Computed values

According to harmonic transition-state theory on RPBE//rev-vdW-DF2, the dissociation of adsorbed N2O into N2* and O* on Rh(111) bearing 1.3 hexafluoroacetylacetonate per nm² (1.57 nm² cell, hfac: hexafluoroacetylacetonate) (remark: the reactant is unbound in this method, so this means little) has a log₁₀ of the forward rate constant k_f (s⁻¹) at 200 °C of 12.2, a log₁₀ of the forward rate constant k_f (s⁻¹) at 300 °C of 12.3 and a log₁₀ of the forward rate constant k_f (s⁻¹) at 400 °C of 12.5.